DFT results

## BaPb$_2$Sn$_3$O$_9$ (P4/mmm)
GGA-PBEsol results
length of lattice vector a: 4.093 Å
unit-cell edge length c: 12.27 Å
calculated density: 8.499 g/cc
avg. NN distance r$_{NN}$: 2.211 Å
minimum first-shell coordination distance d$_{min}$ of O: 2.032 Å
maximum first-shell O–neighbour separation r$_{max}$: 2.069 Å

## AuInO$_2$ (R$\bar{3}$m)
GGA-PBEsol results
remark: doubtful
avg. NN distance r$_{NN}$: 2.072 Å
unit-cell edge length c: 18.51 Å
avg. NN distance at the Au site (2 neighbors): 2.036 Å